Calculated properties

| compound | case | method | remark | result |
|---|---|---|---|---|
| zincblende zinc sulfide | magnesium at an interstitial site (Mgᵢ), at the global minimum of its migration energy profile | DFT-PBEsol | a rival form or path lies close; not checked against measurements | elastic dipole P at charge +2, Fermi level at the valence band maximum, with Pij = P δij (positive for expansion of the host) 12.7 eV |
| a-InGaO (In:Ga = 3:1) | O atom (neighbours In at 2.14 Å (which has 4 O), In at 2.21 Å (6 O), In at 2.27 Å (5 O), In at 2.27 Å (6 O); 2.16 Å from the defect) at an O vacancy (charge +2; the missing O was bonded to 3 In and 1 Ga; nearest metals In at 2.1 Å, In at 2.2 Å, In at 2.6 Å, Ga at 2.6 Å and In at 3.6 Å) | DFT (r2SCAN) | such values missed their lab check; a learned potential made the glass | ¹⁷O C_Q 1.12 MHz; EFG asymmetry parameter η 0.68 |
| bare GaN(10-10) | band of the symmetric C-H stretch of CH3 bonded to Si (the higher in wavenumber of 2 such; 2 modes per cell) at the reacting site after the step SiMe3(NMe2) → SiMe3* + NMe2*, 1.0 nm² cell | rev-vdW-DF2 | the product may have lower forms | mean length of the bonds involved in the stretch 1.103 Å |
| bare AlN(10-10) | band of the symmetric C-H stretch of CH3 bonded to N (6 modes per cell) at the reacting site after the step Hf(NMe2)4 → Hf(NMe2)3* + NMe2*, computational cell 0.9 nm² in area | rev-vdW-DF2 | the product may have lower forms | intensity-weighted average harmonic wavenumber 2857 cm-1 |
| bare Rh(111) surface | C atom (in C2H6N; bonded to 3 H and N; one of 2 alike) of the adsorbed product of the step SiMe3* → SiMe2* + Me* (earlier: SiMe3(NMe2) dissociates at its bond to NMe2), surface coverage 1.01 nm⁻² | r²SCAN+rVV10 | the product may have lower forms | distance from C to its nearest bonded H neighbour 1.10 Å; length of the longest carbon–hydrogen bond 1.11 Å; C–N bond length 1.46 Å; height above the topmost non-hydrogen atom of the adsorbate-free surface 2.6 Å |
| scission of surface-bound CHOH into surface-bound CH and OH on the Hf/N termination of HfN(100) | - | harmonic transition-state theory on r²SCAN+rVV10//rev-vdW-DF2 | the same calculation in rev-vdW-DF2 missed its lab check on barriers | base-10 logarithm of the forward reaction rate constant in s⁻¹ at 200 °C 7.9; base-10 logarithm of the forward reaction rate constant in s⁻¹ at 300 °C 8.6; base-10 logarithm of the forward reaction rate constant in s⁻¹ at 400 °C 9.1; log10 of the backward rate constant in site⁻¹ s⁻¹ at 300 °C and unit coverages -7.7 |
| the reaction (Cp)* → CHCHCHCHCH* on Ir(100) | - | RPBE//rev-vdW-DF2 | not checked against measurements | ΔE_rxn (species adsorbed separately) 0.38 eV |
| InMe3 adsorbed on bare GaP(110) | coverage 0.80 per nm², intact | r²SCAN+rVV10 | partly dissociated, with a bond stretched by over 18%; at best metastable, as a reacted form is lower in r2SCAN+rVV10 | q_ads (Bader, net) 0.07 e; ΔE_vac on adsorption -0.67 eV |
| amorphous In-Ga-Zn-O (In:Ga:Zn = 1:1:2) | O atom (of a hydroxyl; neighbours Zn at 1.94 Å (which has 4 O), Zn at 2.14 Å (5 O), Zn at 2.16 Å (4 O); H at 0.967 Å; 0.97 Å from the defect) at interstitial H (charge +1; as a hydroxyl; nearest metals Zn at 2.5 Å, Zn at 2.6 Å, Zn at 2.6 Å, Zn at 2.9 Å and Zn at 3.0 Å) | LAK with a full core hole on r²SCAN geometries | such values missed their lab check; a learned potential made the glass; includes a lasting rearrangement of the glass | defect-induced shift of the same atom's O K-edge onset 0.94 eV; shift in the center of gravity of the O K-edge absorption relative to the same atom without the defect 1.03 eV |
| diamond-cubic germanium | substitutional aluminum paired with oxygen at an interstitial site (Al_{Ge}–Oᵢ), most favourable atomic arrangement for each defect charge | DFT (r2SCAN) | - | lowest principal value of the defect elastic dipole, q = -1, Fermi energy at the valence-band maximum (expansion positive) 3.7 eV; median eigenvalue of Pij for q = -1 and EF = Ev (positive = lattice expansion) 3.7 eV; P1 in the -1 charge state for EF = Ev (elastic dipole principal values ordered P1 ≥ P2 ≥ P3, positive for dilatation of the crystal) 13.7 eV |
| solid Pb(C12H20P)2 (C12H20P has SMILES CC(C)(C)c1ccc(C(C)(C)C)[p-]1) | P21/c molecular crystal, primitive cell of 8 formula units, disorder represented by an ordered model | rev-vdW-DF2 | - | average length of the Pb–P bonds 2.927 Å; shortest non-bonded C...H distance between molecules 2.56 Å; shortest intermolecular d(H···H) 2.02 Å; shortest non-bonded P...H distance between molecules 2.97 Å |
| the reaction Ru(dmpd)2* → Ru(CH3C(CH)CHC(CH2)CH3)(dmpd)* + H* on Ru(0001) precovered with 3.8 NH per nm² | 1.59 nm² cell, dmpd: 2,4-dimethylpentadienyl | optB88-vdW//rev-vdW-DF2 | the same calculation in rev-vdW-DF2 missed its lab check on clean surfaces' barriers; any barrier to entering the layer is left out | transition-state level on the energy profile, with the gas-phase reactant as zero -0.51 eV |
| first transition state for Ga–O bond cleavage in Ga(OH)₂(H₂O)-OGa(OH)₂(H₂O) (Ga₂O₃ cluster model) by HF in water | 3 further explicit waters, etchant at 1 mol/L, a path on which the metal first binds the new group; at this point: Ga-F forms | ωB97M-V/SMD//B3LYP-D4 | - | Ga-F WBO (bond being formed) 0.14 |
| threefold-coordinated Ga with a dangling bond, bonded to two As and one O, near the interface of Al₂O₃ on the cation-terminated In₀.₅Ga₀.₅As(001) surface | 0.5 Å into the In0.5Ga0.5As from interface 1, the upper cation-terminated (001) face of In0.5Ga0.5As against Al2O3, total charge 0, reaction: among the atoms of Ga• + HCl, a step that breaks As-In, In-O, O-Al and Cl-H and forms In-O, In-Cl, Ga-H and Al-O | r²SCAN+rVV10 | one path at one site in one model; an end point may not be fully relaxed; not checked against measurements | EFS relative to neutral DB + HCl(g) -0.78 eV |
| a-InZnO (In:Zn = 5:1) | O atom (bonded to 3 In; 3.37 Å from the defect) at an O vacancy (charge 0; the missing O was bonded to 3 In; nearest metals In at 1.5 Å, In at 1.9 Å, In at 2.7 Å, In at 2.8 Å and Zn at 2.9 Å) | LAK on r²SCAN geometries | such values missed their lab check; a learned potential made the glass | ¹⁷O C_Q 4.45 MHz |
| a-GaZnO (Ga:Zn = 1:1) | Ga atom (bonded to 4 O; 3.05 Å from the defect) at an O vacancy (charge 0; the missing O was bonded to 2 Ga and 1 Zn; nearest metals Ga at 1.7 Å, Zn at 1.9 Å, Ga at 2.9 Å, Ga at 3.0 Å and Ga at 3.6 Å) | DFT (r2SCAN) | such values missed their lab check; a learned potential made the glass; includes a lasting rearrangement of the glass | ⁷¹Ga quadrupolar coupling constant C_Q -18.8 MHz; EFG asymmetry parameter η 0.61 |